DFT results

## zirconium diboride (space group P6/mmm, hexagonal), manganese diffusion via vacancies, replacing zirconium, with a zirconium-site vacancy as its partner
r2SCAN results
remark: not checked against measurements; activation energies built on it missed their lab check
migration barrier within the (001) plane: 4.93 eV
maximum saddle-point energy of the dopant-moving jumps, with the lowest dopant–vacancy pair as zero: 2.19 eV

## molybdenum phosphide (space group P$\bar{6}$m2, hexagonal), indium diffusion via vacancies, replacing phosphorus, with a phosphorus-site vacancy as its partner
optB86b-vdW on r2SCAN geometries results
remark: not checked against measurements; activation energies built on it missed their lab check
migration barrier within the (001) plane: 1.91 eV
upper-bound activation energy for migration in three dimensions: 4.39 eV
maximum saddle-point energy of the dopant-moving jumps, with the lowest dopant–vacancy pair as zero: 1.91 eV

## diffusion of the pair of substitutional P and a vacancy on Ni sites along the Σ7 (321)[-111] symmetric tilt grain boundary in CsCl-type NiAl
RPBE results
remark: not checked against measurements
migration barrier along [$\bar{1}$11]: 1.64 eV
migration barrier along [1$\bar{4}$5]: 1.64 eV

## trinickel silicide (space group Pm$\bar{3}$m, cubic), magnesium diffusion via vacancies, replacing nickel, with a nickel-site vacancy as its partner
PBEsol on r2SCAN geometries results
remark: not checked against measurements; an upper bound; activation energies built on it missed their lab check
migration energy for three-dimensional diffusion: 1.24 eV
maximum saddle-point energy of the dopant-moving jumps, with the lowest dopant–vacancy pair as zero: 0.33 eV

## θ-Al2O3 (space group C2/m), Zn migration by the interstitial mechanism, path: the lowest for long-range travel along one line, charge 0
r2SCAN results
remark: not checked against measurements
migration energy: 0.49 eV

## nickel disilicide (space group Fm$\bar{3}$m, cubic), $\mathrm{Ir_{i}}$ diffusion
PBEsol on r2SCAN geometries results
remark: not checked against measurements
migration energy for three-dimensional diffusion: 3.25 eV
highest saddle-point energy along the Ir diffusion path relative to bulk Ir: 3.36 eV

## diffusion of the pair of substitutional Cl and a vacancy on Si sites along the coincidence interface of tetragonal MoSi2(110) with Ti-terminated TiN(111), 4:9 surface unit cells, twist angle 0.1°, in-plane strain in TiN of 0.9% and 0.6%
PBEsol results
remark: the same calculation in r2SCAN missed its lab check; an idealized interface
migration barrier along [$\bar{1}$11]: 3.57 eV
in-plane diffusion barrier ⊥ [$\bar{1}$11]: 3.57 eV
lowest activation energy for migration along the boundary minus that in the bulk: 2.17 eV
migration barrier in the easiest direction minus the bulk's, plus the segregation energy: -0.15 eV

## HfB2 (space group P6/mmm), Ir migration by the interstitial mechanism
r2SCAN results
remark: not checked against measurements
migration barrier within the (001) plane: 4.17 eV
upper-bound activation energy for migration in three dimensions: 4.65 eV
ΔE (true interstitial − most stable form, on a host atom's site): 3.82 eV
migration barrier for purely interstitial diffusion, without occupying a host lattice site: 0.35 eV

## diffusion of the N self-interstitial in bulk rock-salt TiN
PBEsol results
remark: not checked against measurements
E$_{m}$: 0.77 eV